First-principles data

With HSE06 + SOC, we obtain for n-type carriers in zirconium(II) iodide [Pmn2<sub>1</sub>, orthorhombic] a thermopower at 900 K for a doping level of 1e+18 cm⁻³ of -99 uV/K, a thermopower at 900 K for a doping level of 1e+19 cm⁻³ of -308 uV/K, a thermopower at 900 K for a doping level of 1e+20 cm⁻³ of -345 uV/K and a thermopower at 900 K for a doping level of 1e+21 cm⁻³ of -149 uV/K.